First-principles data

c-elemental silicon, W_Si, net spin moment: 2 μB for charge 0, 1 μB for charge -1 by DD-r2SCAN → mass-weighted displacement ΔQ between charge states 0 and -1 0.59 amu^½ Å, largest atom displacement on changing charge state, 0/-1 0.04 Å
β-trisilicon tetranitride, S_N, at the N site with 3 Si neighbors (average distance 1.74 Å), spin moment 0 μB in the -1 charge state and 1 μB in the -2 charge state, with the -1 charge state in a metastable structure by HSE06 hybrid DFT (remark: it has rearranged away from the named sites; one charge is never the lowest (negative U)) → mass-weighted displacement ΔQ between charge states -1 and -2 3.76 amu^½ Å, largest atom displacement on changing charge state, -1/-2 0.49 Å
baddeleyite-type hafnium(IV) oxide, N_O, at the O site with 3 Hf neighbors (average distance 2.08 Å), spin moment 0 μB in the +3 charge state and 1 μB in the +2 charge state, with the +2 charge state in a metastable structure by DD-r2SCAN (remark: one charge is never the lowest (negative U)) → mass-weighted displacement ΔQ between charge states +3 and +2 5.41 amu^½ Å, largest atom displacement on changing charge state, +3/+2 0.82 Å
4H-carborundum, Co_Si, Si(h) site, total magnetization 1 μ_B (q = 0) and 2 μ_B (q = -1), metastable structure at q = -1 by HSE06 hybrid DFT → mass-weighted displacement ΔQ between charge states 0 and -1 0.78 amu^½ Å, largest atom displacement on changing charge state, 0/-1 0.08 Å